Computed values

Within PBEsol, Ti4MoIr5 intermetallic (P4/mmm) is found to have a ΔEf of -0.7 eV/atom.

Within PET-MAD-S 1.6 (machine-learned potential), Hf3TaRh2 intermetallic (P4/mmm) is found to have a ΔEf of -0.6 eV/atom.

Ta2NbWC4 (R3m) was studied in r2SCAN, where its ΔEf equals -0.5 eV/atom.

Within PBEsol, the aluminum gallium carbide Al3GaC3 (Pm) (remark: doubtful: it relaxed to a cell whose proportions differ from the given one's by over 8%) is found to have a ΔEf of 0.0 eV/atom.